Simulation summary

Crystal  Symmetry  System  Theory  Result
B33 ZrCu  -  ε_[001] = +1%, uniaxial  vdW-DF-cx  calculated energy band gap 0.00 eV
monoclinic BiSbSeTe2  Cm  -  PBE+D3(BJ)  a-axis lattice constant 20.14 Å; lattice constant b 4.241 Å; unit-cell parameter c 7.334 Å; theoretical density 7.095 g/cm³; ⟨d_NN⟩ 2.977 Å; conventional unit cell angle β 96.27 deg